With PBE, we obtain for SnC2Si9 in Cm an electronic DOS in a window of about ±0.4 eV centered on the Fermi energy of 0.262 states/eV per atom.

Calculations on Pt_Ni in NiSi in Pmmn (1 in every 16 substituted) with PBEsol yield an electronic DOS in a window of about ±0.4 eV centered on the Fermi energy of 0.299 states/eV per atom.

With LAK, we obtain for TaWCo6 in P-6m2 (at a (0001) biaxial strain of +0.75%) an electronic DOS in a window of about ±0.4 eV centered on the Fermi energy of 0.745 states/eV per atom.

Calculations on Sc_W in NbWSe4 in P-6m2 (1 in every 4 substituted) with GFN1-xTB (tight binding) yield an electronic DOS in a window of about ±0.4 eV centered on the Fermi energy of 0.896 states/eV per atom.

With rSCAN, we obtain for Hf_Ti in Ti2Nb3N5 in P-6m2 (with 25% hafnium) an electronic DOS in a window of about ±0.4 eV centered on the Fermi energy of 0.416 states/eV per atom.

Calculations on CsErSe4 in P4/nbm with r²SCAN (remark: not the ground state) yield an electronic DOS in a window of about ±0.4 eV centered on the Fermi energy of 0.221 states/eV per atom, a spin polarization ratio near the Fermi energy of -65.21 % and a maximum site-projected spin moment of 2.893 Bohr magnetons.

With PBE+D3(BJ), we obtain for TiMoSe4 in Pmma an electronic DOS in a window of about ±0.4 eV centered on the Fermi energy of 0.603 states/eV per atom.

With WC, we obtain for Ni4GeSi3 in Pm an electronic DOS in a window of about ±0.4 eV centered on the Fermi energy of 0.305 states/eV per atom.

Calculations on a neutral Hf vacancy (6-fold site) in HfWN2 in P3 (36-atom cell) with LDA yield an electronic DOS in a window of about ±0.4 eV centered on the Fermi energy of 0.232 states/eV per atom.

Calculations on Hf2Ti2NbN5 in Imm2 with r²SCAN yield an electronic DOS in a window of about ±0.4 eV centered on the Fermi energy of 0.405 states/eV per atom.

With r²SCAN, we obtain for W_Nb (next to 6 N) in TaNb2CN2 in P3m1 (1 in every 8 substituted) an electronic DOS in a window of about ±0.4 eV centered on the Fermi energy of 0.294 states/eV per atom.

Calculations on a neutral N interstitial in AlB2-type NbB2 in P6/mmm (24-atom cell) with SCAN yield an electronic DOS in a window of about ±0.4 eV centered on the Fermi energy of 0.294 states/eV per atom.

Calculations on C15 CaRh2 with PBEsol yield an electronic DOS in a window of about ±0.4 eV centered on the Fermi energy of 1.038 states/eV per atom.

Calculations on V_Si (q = 0) (next to 6 Co, 1 Ni and 6 Si) in Co3NiSi4 in R3 (32 atoms per supercell) with PBE (remark: doubtful: the average over energy may be far from the value at the Fermi level itself, and can even change the other way) yield an electronic DOS in a window of about ±0.4 eV centered on the Fermi energy of 0.376 states/eV per atom.

With PBE, we obtain for La substituting for K in KAu4Sn2 in I4/mcm (1 in 4) an electronic DOS in a window of about ±0.4 eV centered on the Fermi energy of 0.369 states/eV per atom.

Calculations on P_N (next to 1 Hf and 5 Ti) in TiHfCN in P4mm (1 in every 8 substituted) with PBEsol yield an electronic DOS in a window of about ±0.4 eV centered on the Fermi energy of 0.264 states/eV per atom.

With PBE, we obtain for Li_Zn (4-fold site) in NaZn4As3 in R-3m (with 25% lithium) an electronic DOS in a window of about ±0.4 eV centered on the Fermi energy of 0.293 states/eV per atom.

Calculations on V_Re (q = 0) in Re2MoO9 in Cmmm (24 atoms per supercell) with PBE (remark: doubtful) yield an electronic DOS in a window of about ±0.4 eV centered on the Fermi energy of 0.325 states/eV per atom.

With r²SCAN, we obtain for a neutral Si vacancy (site 4 of 4) in ZrTiSi4 in Amm2 (54-atom cell) an electronic DOS in a window of about ±0.4 eV centered on the Fermi energy of 0.254 states/eV per atom.

Calculations on Mg2Ag3In3 in P-6m2 with PBE (remark: doubtful) yield an electronic DOS in a window of about ±0.4 eV centered on the Fermi energy of 0.343 states/eV per atom.

Calculations on Au4In4SnSb3 in Amm2 with r²SCAN yield an electronic DOS in a window of about ±0.4 eV centered on the Fermi energy of 0.362 states/eV per atom.

With PBE, we obtain for MnNiP in Pnma an electronic DOS in a window of about ±0.4 eV centered on the Fermi energy of 0.617 states/eV per atom, a spin polarization ratio near the Fermi energy of -48.70 % and a maximum site-projected spin moment of 1.973 Bohr magnetons.

Calculations on Zr_Hf in HfTiH4 in R-3m (with 14.3% zirconium) with WC yield an electronic DOS in a window of about ±0.4 eV centered on the Fermi energy of 0.391 states/eV per atom.

Calculations on BaPt5 in P6/mmm with PBEsol (remark: doubtful: the average over energy may be far from the value at the Fermi level itself, and can even change the other way) yield an electronic DOS in a window of about ±0.4 eV centered on the Fermi energy of 0.700 states/eV per atom.

Calculations on V_Al (q = 0) (next to 8 Al, 1 Nb, 1 Ti and 2 W) in TiNbW2Al12 in I4/mmm (32 atoms per supercell) with PBE yield an electronic DOS in a window of about ±0.4 eV centered on the Fermi energy of 0.314 states/eV per atom.

With LDA, we obtain for Hf_Ta in YTaC2 in R-3m (1 in every 7 substituted) an electronic DOS in a window of about ±0.4 eV centered on the Fermi energy of 0.202 states/eV per atom.

Calculations on Hg_Al in L21 NbRu2Al (1 in every 8 substituted) with optB88-vdW yield an electronic DOS in a window of about ±0.4 eV centered on the Fermi energy of 0.261 states/eV per atom.

With PBEsol, we obtain for MoO3 in Pm-3m (remark: doubtful) an electronic DOS in a window of about ±0.4 eV centered on the Fermi energy of 0.196 states/eV per atom.

Calculations on TiP-type HfP in P63/mmc with PBEsol yield an electronic DOS in a window of about ±0.4 eV centered on the Fermi energy of 0.269 states/eV per atom.

Calculations on O_i (q = 0) in Cr2CGe MAX phase (32 atoms per supercell) with PBEsol yield an electronic DOS in a window of about ±0.4 eV centered on the Fermi energy of 0.893 states/eV per atom, a net magnetic moment of the simulation cell (spin only) of 0.055 Bohr magnetons and a maximum site-projected spin moment of 0.676 Bohr magnetons.

With LDA, we obtain for 1T-ZrTe2 in P-3m1 an electronic DOS in a window of about ±0.4 eV centered on the Fermi energy of 0.324 states/eV per atom.

Calculations on ReWMoO9 in P2/m with PBE yield an electronic DOS in a window of about ±0.4 eV centered on the Fermi energy of 0.136 states/eV per atom.